Simulation summary

PBEsol ΔSCF on r2SCAN+rVV10 geometries run on bare θ-TaN(0001), ending in Ta, surface Ta atom (bonded to 3 N, and to O of the adsorbate; level with the adsorbate-free surface's top heavy atom; one of 6 alike) beside reacted RuO4 (split into Ru (on Ta) and 4 × O (on Ta)), coverage = 1.12/nm2 (remark: its lab check passed, but had no case like this; the surface is metastable, as it has a lower form; other products may be lower) finished: Ta 4f7/2 core-level shift with respect to the substrate line = -0.35 eV